Bi4Sb2SeTe8 (Cm) by rev-vdW-DF2 -> formation enthalpy -0.20 eV per atom
Y2TaNb3Ge4 (C222) by PET-OMAD-S (machine-learned potential) -> formation enthalpy -0.64 eV per atom
LaYSi2 (Amm2) by rMS-RPBEl -> formation enthalpy -0.75 eV per atom
Ta2CrS5Se (Cm), 2D sheet, number of layers: 1 by r2SCAN (remark: doubtful: it includes the strain energy of another functional's geometry) -> formation enthalpy -1.02 eV per atom